Computed values

## clean Mo(110) vs. a-Si3N4, σ(NH2) = 4.3 nm⁻², σ(NH) = 4.3 nm⁻², initial uptake of MoO2Cl2 after the inhibitor acetylacetone (enol) (100 Pa; a layer with a one-molecule gap in each cell wherever it stays), precursor partial pressure 10 Pa
transition-state theory on optB88-vdW//r²SCAN+rVV10 (no better than guessing on published processes) results
remark: r2SCAN+rVV10 missed its lab check on sticking probabilities; first steps on ideal surfaces, not a film's selectivity; one patch of a glass that a learned potential made; the slab has a lower form; this approach missed its lab check on selectivity; uptake on Mo(110) may be too high
log10 of the uptake rate ratio of Mo(110) to Si3N4 at 250 °C: 6.5
log10 of the uptake rate ratio of Mo(110) to Si3N4 at 400 °C: 6.2